[HSE] OsPt3Si4Y2 (space group P-4m2): lowest ω_opt(Γ) (< 0 if imaginary) = 70.31 cm⁻¹
[MACE-MPA-0 (machine-learned potential)] NaPbTiBiO6 (space group F-43m): lowest ω_opt(Γ) (< 0 if imaginary) = -156.8 cm⁻¹
[GGA-PBEsol] HgInPSe (space group R3m): lowest ω_opt(Γ) (< 0 if imaginary) = 29.95 cm⁻¹
[PET-OMat-S (machine-learned potential)] As4BIn4N (space group R3m): lowest ω_opt(Γ) (< 0 if imaginary) = 30.53 cm⁻¹